DFT results

Crystal  Case  Theory  Remark  Result
gas-phase reaction MoO2Br2 + SiH3NHSiH3 → MoO(N(SiH3)2)(OH)Br2  second reactant: a molecular model of an imide bridge; surface modeled: silicon nitride  PW6B95-D3(BJ)//ωB97X-D3(BJ)  not checked against measurements  reaction enthalpy at 298 K 3.7 kJ/mol
gas-phase reaction ZnCl2 → ZnCl + Cl  -  optB88-vdW//PBE0-D3(BJ)  -  reaction enthalpy at 298 K 407.3 kJ/mol
gas-phase reaction Co(MeCp)(chd) + NH3 → Co(NH2)(chd) + MeCpH  chd: 1,3-cyclohexadiene  ωB97M-V//PBE0-D3(BJ)  not checked against measurements; unsure, as CCSD(T) disagrees; a ground state's spin is unsure  reaction enthalpy at 298 K 168.1 kJ/mol; Gibbs energy of reaction at 298 K and 1 bar 146 kJ/mol; Gibbs energy of reaction at 500 K and 1 bar 130 kJ/mol; Gibbs energy of reaction at 700 K and 1 bar 113 kJ/mol
gas-phase reaction Mo(PF3)6 → Mo(PF3)5 + PF3  -  ωB97M-V//PBE0-D3(BJ) in PySCF  this method missed its lab check  reaction enthalpy at 298 K 183.6 kJ/mol
protonolysis reaction BCl3(g) + CH3CH(CH3)OH(g) → BCl2OCH(CH3)2(g) + HCl(g)  -  ωB97M-V//ωB97X-D3(BJ)  -  reaction enthalpy at 298 K -72.2 kJ/mol; Gibbs energy of reaction at 100 °C and 1 bar -64.5 kJ/mol; Gibbs energy of reaction at 200 °C and 1 bar -61.9 kJ/mol; Gibbs energy of reaction at 300 °C and 1 bar -59.2 kJ/mol; Gibbs energy of reaction at 400 °C and 1 bar -56.6 kJ/mol
gas-phase formation of ZrCl3I and AlClI2 from ZrCl4 and AlI3 via ligand exchange  -  PBE0-D3(BJ)//ωB97X-D3(BJ)  not checked against measurements  reaction enthalpy at 298 K 5.1 kJ/mol
the gas-phase reaction CF3C(O)CCOH → CF3C(O)CCO + H  -  ωB97M-V//PBE0-D3(BJ)  not checked against measurements  reaction enthalpy at 298 K 293.5 kJ/mol
gas-phase reaction Ti(OEt)4 + NH3 → Ti(NH2)(OEt)3 + EtOH  -  ωB97M(2)//PBE0-D3(BJ)  not checked against measurements  reaction enthalpy at 298 K 71.3 kJ/mol
the gas-phase reaction Al(N(CH3)2)2Cp → Al(N(CH3)2)Cp + N(CH3)2  -  optB88-vdW//PBE0-D3(BJ)  not checked against measurements  reaction enthalpy at 298 K 329.8 kJ/mol
gas-phase reaction Al(CH3CH(CH3)O)(CH3)2 + SiCl(OSiH3)3 → Al(CH3)2Cl + Si(OSiH3)3(OCH(CH3)2)  second reactant: a molecular model of a chloride; surface modeled: silica  ωB97M-V//ωB97X-D3(BJ)  not checked against measurements  reaction enthalpy at 298 K -50.4 kJ/mol; Gibbs energy of reaction at 100 °C and 1 bar -39.6 kJ/mol; Gibbs energy of reaction at 200 °C and 1 bar -37.0 kJ/mol; Gibbs energy of reaction at 300 °C and 1 bar -34.6 kJ/mol; Gibbs energy of reaction at 400 °C and 1 bar -32.1 kJ/mol
the gas-phase reaction CoCl2(tmeda) + SiH4 → CoHCl(tmeda) + SiH3Cl  tmeda: tetramethylethylenediamine  ωB97M(2)//PBE0-D3(BJ)  not checked against measurements  reaction enthalpy at 298 K 94.9 kJ/mol
gas-phase reaction CH2ICHO → CH2CO + HI  -  ωB97M-V//PBE0-D3(BJ)  not checked against measurements  reaction enthalpy at 298 K 51.1 kJ/mol
gas-phase oxidative addition Ir(EtCp) + NH3 → IrH(EtCp)(NH2)  -  r²SCAN-D4//ωB97X-D3(BJ)  the same calculation in ωB97M-V missed its lab check on transition metals' reaction enthalpies; strong spin-orbit coupling is left out  reaction enthalpy at 298 K -306.1 kJ/mol
gas-phase reaction InH2(NH2) → InH + NH3  -  ωB97M-V//PBE0-D3(BJ)  not checked against measurements  reaction enthalpy at 298 K 26.2 kJ/mol; Gibbs energy of reaction at 298 K and 1 bar -9 kJ/mol; Gibbs energy of reaction at 500 K and 1 bar -32 kJ/mol; Gibbs energy of reaction at 700 K and 1 bar -55 kJ/mol
gas-phase reaction ZrCp2(OiPr)2 → ZrCp2H(OiPr) + Me2CO  -  ωB97M-V//PBE0-D3(BJ)  not checked against measurements  reaction enthalpy at 298 K 177.0 kJ/mol; Gibbs energy of reaction at 298 K and 1 bar 118 kJ/mol; Gibbs energy of reaction at 500 K and 1 bar 77 kJ/mol; Gibbs energy of reaction at 700 K and 1 bar 36 kJ/mol
gas-phase formation of HfCl3I and SiH2ClI from HfCl4 and SiH2I2 via ligand exchange  -  PBE0-D3(BJ)//ωB97X-D3(BJ)  not checked against measurements  reaction enthalpy at 298 K 4.0 kJ/mol
gas-phase reaction Rh(allyl)(chd) + NH3 → Rh(NH2)(chd) + propene  chd: 1,3-cyclohexadiene  PBE0-D3(BJ)  not checked against measurements  reaction enthalpy at 298 K 78.8 kJ/mol; reaction entropy at 298 K and 1 bar 40 J/(mol K)
gas-phase reaction ScCp3 → ScCp2 + Cp  -  ωB97M(2)//PBE0-D3(BJ)  not checked against measurements  reaction enthalpy at 298 K 319.1 kJ/mol
gas-phase formation of AlHCl2 and SiH3SiH2Cl from AlCl3 and Si2H6 via ligand exchange  -  r²SCAN-D4//ωB97X-D3(BJ)  not checked against measurements  reaction enthalpy at 298 K 63.6 kJ/mol
insertion TaCl5(g) + SiH2(g) → Ta(SiH2Cl)Cl4(g)  -  ωB97M-V//ωB97X-D3(BJ)  this method missed its lab check on transition metals' reaction enthalpies; the bond is only partly broken in the product  reaction enthalpy at 298 K -198.2 kJ/mol; Gibbs energy of reaction at 100 °C and 1 bar -141.3 kJ/mol; Gibbs energy of reaction at 200 °C and 1 bar -126.0 kJ/mol; Gibbs energy of reaction at 300 °C and 1 bar -110.9 kJ/mol; Gibbs energy of reaction at 400 °C and 1 bar -95.8 kJ/mol
the gas-phase reaction Nb(CH3)3Cl2 → Nb(CH3)3Cl + Cl  -  optB88-vdW//PBE0-D3(BJ)  not checked against measurements  reaction enthalpy at 298 K 392.6 kJ/mol
the gas-phase reaction AlH2(iPr-amd) → AlH2 + iPr-amd  iPr-amd: N,N'-diisopropylacetamidinate  r²SCAN+rVV10//PBE0-D3(BJ)  not checked against measurements  reaction enthalpy at 298 K 487.9 kJ/mol
gas-phase reaction Ru2Cl4(CO)6 → Ru2Cl4(CO)5 + CO  -  PBE0-D3(BJ)  the same calculation in ωB97M-V missed its lab check  reaction enthalpy at 298 K 57.6 kJ/mol; reaction entropy at 298 K and 1 bar 153 J/(mol K)
gas-phase formation of TiClI3 and TiCl3I from TiI4 and TiCl4 via ligand exchange  -  r²SCAN-D4//ωB97X-D3(BJ)  not checked against measurements  reaction enthalpy at 298 K -0.6 kJ/mol
gas-phase reaction W(OiPr)5 → W(OH)(OiPr)4 + propene  -  ωB97M(2)//PBE0-D3(BJ)  not checked against measurements  reaction enthalpy at 298 K 72.7 kJ/mol
gas-phase reaction InMe2Cl + HF → InMe2F + HCl  -  ωB97M-V//PBE0-D3(BJ)  not checked against measurements  reaction enthalpy at 298 K 47.1 kJ/mol; Gibbs energy of reaction at 298 K and 1 bar 45 kJ/mol; Gibbs energy of reaction at 500 K and 1 bar 43 kJ/mol; Gibbs energy of reaction at 700 K and 1 bar 42 kJ/mol
gas-phase reaction SiH3(NMe2) → SiH2 + HNMe2  -  ωB97M(2)//PBE0-D3(BJ)  not checked against measurements  reaction enthalpy at 298 K 274.4 kJ/mol
gas-phase abstraction from MoO2Br2 by SiH3 to form MoO2Br and SiH3Br  -  PBE0-D3(BJ)//ωB97X-D3(BJ)  the same calculation in ωB97M-V missed its lab check on transition metals' reaction enthalpies  reaction enthalpy at 298 K -28.3 kJ/mol
gas-phase reaction TaCl4(O2CH) → TaHCl4 + CO2  -  ωB97M-V//PBE0-D3(BJ)  not checked against measurements  reaction enthalpy at 298 K 119.6 kJ/mol; Gibbs energy of reaction at 298 K and 1 bar 72 kJ/mol; Gibbs energy of reaction at 500 K and 1 bar 39 kJ/mol; Gibbs energy of reaction at 700 K and 1 bar 7 kJ/mol
the gas-phase abstraction CoCl2 + CH3 → CoCl + CH3Cl  -  r²SCAN-D4//ωB97X-D3(BJ)  the same calculation in ωB97M-V missed its lab check on transition metals' reaction enthalpies  reaction enthalpy at 298 K 75.4 kJ/mol
insertion Ta(CH3)3Cl2(g) + SiH2(g) → Ta(SiH2CH3)(CH3)2Cl2(g)  -  PBE0-D3(BJ)//ωB97X-D3(BJ)  the same calculation in ωB97M-V missed its lab check on transition metals' reaction enthalpies  reaction enthalpy at 298 K -248.6 kJ/mol
gas-phase reaction WBr4 + H2 → WHBr3 + HBr  -  ωB97M-V//PBE0-D3(BJ)  not checked against measurements  reaction enthalpy at 298 K 99.6 kJ/mol; Gibbs energy of reaction at 298 K and 1 bar 86 kJ/mol; Gibbs energy of reaction at 500 K and 1 bar 76 kJ/mol; Gibbs energy of reaction at 700 K and 1 bar 65 kJ/mol